Calculated properties

Q: What does r²SCAN+rVV10 give for the HfSSe/HfS2 heterobilayer, HfSSe top layer (S-Hf-Se from below) offset by 1/6 of the cell's long diagonal from AbC CaB stacking (sites lettered from the bottom, anions in capitals, strained to a common lattice, AbC AbC is at 1/3) (remark: not checked against measurements)?
A: The ΔE relative to AbC AbC stacking is 46.83 meV per unit cell, the d_int (distance between the layers' facing atomic planes) is 3.357 Å and the ΔV (top vacuum − bottom vacuum) is -34.7 mV.

Q: What does r²SCAN+rVV10 with HSE06 band edges give for vanadium at the Mo position in 3R-MoS2 in R3m (with the pure elements as reservoirs) (remark: not checked against measurements)?
A: The formation energy for EF in the middle of the band gap is -0.53 eV and the most stable charge state with the Fermi level at midgap is -1 e.

Task: estimate the r2SCAN result for one Ta interstitial in carbon-doped oxide (SiCOH) with one in four bridges being CH2 (charge +3, mean over cells' lowest sites) (remark: the glass is a bond-switching model).
Answer: Bader charge of Ta 2.58 e and total spin moment of the cell 0.0 Bohr magnetons

Q: What does harmonic transition-state theory on rev-vdW-DF2 give for the reaction MoO2(acac)2* → MoO(acac)2* + O* on Mo(321) precovered with 5.4 CH3 per nm² (1.67 nm² cell, acac: acetylacetonate) (remark: this method missed its lab check on clean surfaces' barriers; the layer rearranges into a higher form than its reference, and a lower one may exist; the barrier may be far too high, as the path may not begin at the reactant's lowest pose; the search may have missed a lower arrangement of the layer; may be too fast, as any rise to the separated fragments isn't counted)?
A: The lg(k_fwd/s⁻¹) at 200 °C is -3.6, the lg(k_fwd/s⁻¹) at 300 °C is -0.5 and the lg(k_fwd/s⁻¹) at 400 °C is 1.6.

Task: estimate the r2SCAN result for a Te monovacancy (VTe) in zinc-blende CdTe (net spin 1 μB at charge +1 and 0 μB at charge 0) (remark: one charge is never the lowest (negative U); one vibration describes it poorly; such barriers missed their lab check, and real ones can be far lower).
Answer: classical electron-capture energy barrier from the crossing of the configuration-coordinate curves, initial charge +1 0.05 eV

Task: estimate the HSE06-D3(BJ)//r²SCAN+rVV10 result for the reaction N-H* + N-Mg(C5H5)* → (N)2Mg* + CpH (later ligand exchange; following N-H* + MgCp2 → N-Mg(C5H5)* + CpH; the grafted Mg is bonded to one N and two NH2 of the surface) on β-Si3N4(0001) with 6.0 NH2 and 6.0 NH per nm² (1.50 nm² cell).
Answer: lowest unoccupied energy level of the product slab with respect to vacuum, without any gaseous by-product -0.90 eV

Task: estimate the rev-vdW-DF2 result for an ordered monolayer of the thiol C11H25NS (R-SH → RS* + ½ H2, R = 11-aminoundecyl) on bare Ir(111) (3.93 molecules per nm², 1 per cell).
Answer: gauche defect count of the molecular tails 0 per cell, average number of bonds to the surface 3 per molecule and mean d(S_mol–Ir_surf) 2.56 Å

Task: estimate the HSE06 on r²SCAN+rVV10 geometries result for the (010) 180° domain wall in orthorhombic Pca21 ZrO2 (with the tetragonal pattern reversed and the polar layers in register, which is locally Pbca, strained across the polar axis by 0% along a and -1.5% along b) (remark: not checked against measurements).
Answer: domain wall energy density -21.8 mJ/m²

Task: estimate the RPBE result for fluorine diffusion along the CSL heterointerface of Ir(111) and O-terminated low-quartz SiO2(0001) (matched at 13:4 surface cells, rotated by 13.9°, SiO2 strained by -0.4% and -0.4%) (remark: the same calculation in r2SCAN missed its lab check; an idealized interface; metastable, as the host can rebuild around the defect; some host atoms leave their sites in the lowest form; the defect probably lies lower away from the interface).
Answer: fluorine interstitial migration energy in the [-101] direction 1.28 eV and fluorine interstitial migration energy in the [1-21] direction 1.28 eV

Task: estimate the optB88-vdW//rev-vdW-DF2 result for SiH3Cl adsorbed on a silicon-terminated TaSi2(10-12) slab precovered with 15.7 fluorine atoms per nm² (1.53 nm² cell) (remark: the same calculation in rev-vdW-DF2 missed its lab check on clean surfaces; the surface itself rearranges; the layer rearranges into a lower form than its reference; an adsorbed state may be short-lived; it may split as it lands; the layer has a lower arrangement that the search missed; the search may have missed a lower arrangement of the layer; may include a further rebuilding of the surface; it binds differently on the clean surface).
Answer: change in E_ads with respect to the pristine surface (positive = less strongly bound) 0.30 eV

Task: estimate the HSE06 result for an As–Mg defect pair (AsSi–MgSi) in 4H-SiC in P6_3mc (4H polytype, charge +1, spin 1, on the hexagonal site of Si and the quasi-cubic site of Si, about Cs symmetry, nucleus: Si with 4 C at 1.85 to 1.88 Å, 1.85 Å from the atom with the most spin, mean of 2 alike).
Answer: net spin within the atom's Voronoi cell 0.003 electrons, s-orbital spin population in the atom's PAW sphere -0.003 electrons, Np↑ − Np↓ in the atom's PAW sphere -0.005 electrons and integrated d spin density inside the atomic PAW sphere 0.010 electrons

Task: estimate the r2SCAN result for an N vacancy decorated with 2 H atoms in the interfacial region of SiO2 on the polar faces of GaN (1.3 Å into the GaN from interface 1, the Ga face, (0001), of GaN against SiO2) (remark: one site in one model; a metastable level in HSE06; the passivant doesn't stay bonded at the defect; the defect moves or rebonds away from this site; includes a wider rearrangement of the stack; its depth differs with its charge; the same calculation in HSE06 missed its lab check).
Answer: E(+5/+4) − EV, with EV of GaN 0.89 eV, E(+4/+3) − EV, with EV of GaN 0.83 eV, E(+3/+2) − EV, with EV of GaN 1.03 eV and E(+2/+1) − EV, with EV of GaN 0.29 eV

Q: What does LAK on r²SCAN geometries give for a Zn atom (bonded to 4 O; 3.39 Å from the defect) at interstitial H (charge -1; as H on metal; nearest metals Ga at 1.6 Å, In at 1.9 Å, Ga at 2.9 Å, In at 3.3 Å and Ga at 3.4 Å) in amorphous multicomponent oxide with In, Ga and Zn cations in a mole ratio of 2:3:1 (remark: such values missed their lab check; a learned potential made the glass; usually not the lowest form at this charge; includes a lasting rearrangement of the glass)?
A: The ⁶⁷Zn quadrupole coupling constant (C_Q) is 10.1 MHz.

Q: What does PBEsol + non-self-consistent spin-orbit coupling on rescaled r²SCAN geometries give for a freestanding nanowire (growth direction [2-1-10], diameter 1.2 nm) of Pd2Al3 in P-3m1 (30 atoms per repeat, as Al18Pd12, 300 K, current along the wire) (remark: not checked against measurements)?
A: The G_ball is 6.43 G₀, the ballistic conductance per unit area is 0.443 ×10¹⁵ S/m², the per-area ballistic conductance ratio (G/A)/(G/A)_bulk is 0.797 and the electrical conductivity normalized to the bulk value for the same constant relaxation time is 0.484.

Task: estimate the HSE06 result for the V_O + 2F defect close to the GeO2/Ge(001) interface (0.4 Å into the amorphous GeO2 from interface 1) (remark: one site in one model).
Answer: net magnetic moment (spin only) in charge state 0 0.00 Bohr magnetons

Task: estimate the r2SCAN result for an O atom (bonded to 3 In and 1 Zn; 3.59 Å from the defect) at an O vacancy holding two H (charge +2; as one H on metal and a hydroxyl; the missing O was bonded to 4 In; nearest metals In at 2.1 Å, In at 2.3 Å, In at 2.3 Å, In at 2.7 Å and Zn at 3.7 Å) in amorphous ternary oxide containing indium and zinc in a mole ratio of 2 to 1 (remark: such values missed their lab check; a learned potential made the glass).
Answer: ¹⁷O quadrupolar coupling constant C_Q 0.96 MHz and quadrupole asymmetry parameter η 0.56

Q: What does PBE0-D3(BJ)//ωB97X-D3(BJ) give for the gas-phase dissociative electron attachment e⁻ + Sb(NHMe)3 → Sb(NHMe)2 + NHMe⁻ (remark: not checked against measurements)?
A: The thermodynamic threshold energy at 0 K is 2.23 eV.

Q: What does LAK on r²SCAN geometries give for an In atom (bonded to 5 O; to 6 O without the defect; 2.42 Å from the defect) at an O vacancy (charge 0; the missing O was bonded to 3 In and 1 Zn; nearest metals In at 1.9 Å, Zn at 2.3 Å, In at 2.4 Å, In at 2.5 Å and Zn at 2.8 Å) in amorphous multicomponent oxide with In, Ga and Zn cations in a mole ratio of 2:1:3 (remark: such values missed their lab check, which had only other elements; a learned potential made the glass; it may ionize in a larger cell)?
A: The nuclear quadrupole interaction constant C_Q(¹¹⁵In) is 171 MHz.

Task: estimate the r2SCAN result for PdSi in Pnma (MnP-type structure, axes b < a < c, in shear on (001) along [010], other stresses relaxed).
Answer: energy increase ΔE relative to the unsheared crystal at 1.4% shear strain 0.8 meV atom⁻¹, energy increase ΔE relative to the unsheared crystal at 3.5% shear strain 4.8 meV atom⁻¹, energy increase ΔE relative to the unsheared crystal at 7% shear strain 18.9 meV atom⁻¹ and energy increase ΔE relative to the unsheared crystal at 10.5% shear strain 40.2 meV atom⁻¹

Q: What does RPBE//rev-vdW-DF2 give for the splitting of adsorbed HCN into adsorbed CH and one N adatom on the Si-terminated (112) face of tetragonal WSi2 precovered with nitrogen at an areal density of 12.1 atoms/nm² (1.24 nm² cell) (remark: the surface itself rearranges; the layer rearranges into a lower form than its reference; the layer has a lower arrangement that the search missed; the barrier may be too high, as the path starts above the reactants' lowest state; the saddle has no imaginary mode on a rigid slab; counts from the reactant's rearranged layer; the top may be too high, as its layer is in a higher form than the reactant's; may include a further rebuilding of the surface; a lower path, on which other bonds change too, may exist; the barrier may be too low, as DFT didn't follow the whole path)?
A: The intrinsic activation energy of the surface step, from the adsorbed reactant is 2.14 eV.

Task: estimate the r²SCAN+rVV10 result for layered hexagonal (held flat) AlN with Mg on 16.7% of the cation sites and Si on 16.7% of the cation sites (clamped to the wurtzite phase's (0001) plane at 0% biaxial strain, one quasi-random Al32Mg8Si8N48 cell) (remark: not checked against measurements).
Answer: energy relative to the wurtzite film 433.7 meV per formula unit

Q: What does HISS give for a near-interface interstitial H atom in the HfO2-on-GaN(0001) stack (2.4 Å into the GaN from interface 2, the N face, (000-1), of GaN against HfO2, bonded to 1 N at charge +1, bonded to 3 Ga at charge -1, Fermi level at the VBM of GaN, against H2 molecules) (remark: one site in one model; not checked against measurements)?
A: The formation energy (q = 0) is 3.02 eV and the formation energy (q = -1) is 4.85 eV.

Task: estimate the r2SCAN result for C on Si's site with added H near the interface of nitrided SiO2 on the polar faces of 4H-SiC (0.7 Å into the 4H-SiC from interface 1, the Si face, (0001), of 4H-SiC against nitrided SiO2) (remark: one site in one model; shallow levels aren't counted; the passivant doesn't stay bonded at the defect).
Answer: stable charge state q at EF = EV (4H-SiC) 1 e and stable defect charge in the n-type limit (EF = E_CBM) of 4H-SiC -1 e

Q: What does DD-RSH-CAM give for Si at the S position (SiS) in 1T-HfS2 in P-3m1 (remark: not converged with the cell's size; a lower state may be missing)?
A: The (+3/+2) CTL above the VBM is 1.57 eV and the (+3/+2) CTL below the CBM is 0.49 eV.